DFT results

Task: estimate the PBEsol on r2SCAN geometries result for Re at an Ta site in a-Cu50Ta50 (mean over sites) (remark: the same calculation in r2SCAN missed its lab check; a learned potential made the glass; only 1 site gave a value; sites were chosen for an easy hop of the host's atom).
Answer: activation energy offset from tantalum self-diffusion by vacancy hopping (migration energy difference minus vacancy binding energy) 1.49 eV

Q: What does PBEsol on r2SCAN geometries give for Ge at an Ta site in a-TaB2 (mean over sites) (remark: not checked against measurements; a learned potential made the glass; some hops end in hardly any well; only 2 sites gave a value; sites were chosen for an easy hop of the host's atom)?
A: The activation energy offset from tantalum self-diffusion by vacancy hopping (migration energy difference minus vacancy binding energy) is -2.22 eV.